bare β-Si3N4(10-10), N atom (bonded to 2 C and Si, and to Si of the surface) of intact adsorbed SiMe3(NMe2), coverage 0.76 per nm² by HSE06 ΔSCF on r2SCAN+rVV10 geometries (remark: its lab check passed, but had no case like this; a bond of the surface opens) => N 1s binding energy (referenced to the vacuum level of the adsorbate-free surface, calibrated to one measured line) 406.62 eV, N 1s chemical shift referenced to the substrate's own N 1s line 3.03 eV